DFT results

Q: What does DD-PBE0 on HSE06 geometries give for Pt on Si's site next to Sn on Si's site in diamond cubic Si (Fd-3m) (charge -1, spin 1/2, about C1 symmetry, nucleus: Si with 4 Si at 2.36 to 2.37 Å, 3.83 Å from the atom with the most spin, mean of 2 alike) (remark: sensitive to the k-mesh; rough, as it's sensitive to the k-mesh; the isotropic part lacks core polarization)?
A: The ²⁹Si isotropic hyperfine coupling constant is -33.2 MHz and the ²⁹Si dipolar hyperfine coupling T (A∥ = a_iso + 2T) is -3.30 MHz.

Q: What does PBEsol on HSE06 geometries give for substitutional vanadium on the silicon site adjacent to a carbon-site vacancy in 4H-silicon carbide (P63mc) (4H polytype, charge 0, spin 1/2, on the hexagonal site of C and the hexagonal site of Si, about Cs symmetry, nucleus: Si with 4 C at 1.87 to 1.90 Å, 3.13 Å from the atom with the most spin, mean of 4 alike) (remark: the isotropic part lacks core polarization)?
A: The ²⁹Si isotropic hyperfine coupling constant is -16.9 MHz and the ²⁹Si dipolar hyperfine coupling T (A∥ = a_iso + 2T) is -0.81 MHz.